First-principles data

| Formula | Method | Remark | Result |
|---|---|---|---|
| Ni₃Mg/amorphous Al₂O₃ interface | r²SCAN | a learned potential made the glass | work function of the parted electrode 3.427 eV; unrelaxed work of separation 1.957 J/m² |
| largely disordered Mg/amorphous Al₂O₃ interface, with 7 interfacial O atoms per nm² | r²SCAN | a learned potential made the glass | work function of the parted electrode 3.591 eV |
| Zn3Sr on amorphous HfO2 | r²SCAN | a learned potential made the glass | work function of the parted electrode 2.490 eV; unrelaxed work of separation 1.767 J/m² |
| Ni₃Hf/amorphous Al₂O₃ interface | r²SCAN | a learned potential made the glass | work function of the parted electrode 3.988 eV; unrelaxed work of separation 2.159 J/m² |
| IrRe/amorphous HfO₂ interface | r²SCAN | a learned potential made the glass | work function of the parted electrode 4.805 eV; unrelaxed work of separation 2.285 J/m² |
| CdSr/amorphous Al₂O₃ interface | r²SCAN | a learned potential made the glass | work function of the parted electrode 2.621 eV; unrelaxed work of separation 2.099 J/m² |
| crystalline TaWN₂/amorphous HfO₂ interface, with 2 interfacial O atoms per nm² | r²SCAN | a learned potential made the glass | work function of the parted electrode 5.716 eV; unrelaxed work of separation 1.976 J/m² |
| crystalline Zr₃WC₄/amorphous HfO₂ interface, with 4.5 interfacial O atoms per nm² | r²SCAN | a learned potential made the glass | work function of the parted electrode 4.783 eV |
| Be₃Co/amorphous HfO₂ interface | r²SCAN | a learned potential made the glass | work function of the parted electrode 4.031 eV; unrelaxed work of separation 3.239 J/m² |
| Tl₃Ta/amorphous HfO₂ interface | r²SCAN | a learned potential made the glass | work function of the parted electrode 3.659 eV; unrelaxed work of separation 0.700 J/m² |
| crystalline IrNi on amorphous Al2O3 with 4.5 O/nm² between them | r²SCAN | a learned potential made the glass | work function of the parted electrode 5.904 eV; unrelaxed work of separation 1.382 J/m² |
| crystalline VC/amorphous ZrO₂ interface, with 4.5 interfacial O atoms per nm² | r²SCAN | a learned potential made the glass | work function of the parted electrode 5.331 eV |
| crystalline Mo₃YC₄/amorphous ZrO₂ interface | r²SCAN | a learned potential made the glass | work function of the parted electrode 3.912 eV; unrelaxed work of separation 3.692 J/m² |
| InSi₃/amorphous Al₂O₃ interface | r²SCAN | a learned potential made the glass | work function of the parted electrode 4.203 eV; unrelaxed work of separation 1.209 J/m² |
| crystalline W₃NbC₄/amorphous HfO₂ interface, with 4.5 interfacial O atoms per nm² | r²SCAN | a learned potential made the glass | work function of the parted electrode 5.329 eV |
| largely disordered Pb/amorphous ZrO₂ interface, with 2 interfacial O atoms per nm² | r²SCAN | a learned potential made the glass | work function of the parted electrode 4.559 eV; unrelaxed work of separation 1.965 J/m² |
| Ru₃In/amorphous ZrO₂ interface | r²SCAN | a learned potential made the glass | work function of the parted electrode 4.300 eV; unrelaxed work of separation 0.991 J/m² |
| largely disordered MoY/amorphous HfO₂ interface | r²SCAN | a learned potential made the glass | work function of the parted electrode 2.980 eV; unrelaxed work of separation 4.173 J/m² |
| crystalline WAlN2 on amorphous HfSiO4 with 4.5 O/nm² between them | r²SCAN | a learned potential made the glass | work function of the parted electrode 5.425 eV |
| W₃Lu/amorphous ZrO₂ interface | r²SCAN | a learned potential made the glass | work function of the parted electrode 3.202 eV; unrelaxed work of separation 3.924 J/m² |
| crystalline Au₃Cu/amorphous Al₂O₃ interface | r²SCAN | a learned potential made the glass | work function of the parted electrode 5.130 eV; unrelaxed work of separation 0.557 J/m² |
| CrNi on amorphous HfSiO4 | r²SCAN | a learned potential made the glass | work function of the parted electrode 4.319 eV; unrelaxed work of separation 1.288 J/m² |
| crystalline AlTi/amorphous ZrO₂ interface, with 7 interfacial O atoms per nm² | r²SCAN | a learned potential made the glass | work function of the parted electrode 4.479 eV; unrelaxed work of separation 3.026 J/m² |
| crystalline WZrC₂/amorphous ZrO₂ interface | r²SCAN | a learned potential made the glass | work function of the parted electrode 3.274 eV; unrelaxed work of separation 1.990 J/m² |